{"compound": "NbTaAl2", "space_group": "Cmmm", "method": "PBEsol+DMFT", "computed bandgap [eV]": 0.00}
{"compound": "S3ScSe3Y5", "space_group": "Cm", "method": "r²SCAN+rVV10", "computed bandgap [eV]": 0.00}